## Zn at the Σ5 (210)[001] symmetric tilt grain boundary in fcc Cu, substituting for Cu, 1.17 solute atoms per nm²
r2SCAN meta-GGA results
minimum Zn-Cu internuclear distance: 2.62 angstrom
zinc solute charge by Bader partitioning: 0.27 e
normal expansion relative to the clean grain boundary: 0.03 angstrom